CoHf₂Sb (P2₁/m, No. 11)
functional: r2SCAN+rVV10
volume: 19 Å³/atom

BiFe₂SbO₈ (Immm, No. 71)
functional: HSE06
remark: not the ground state
volume: 11 Å³/atom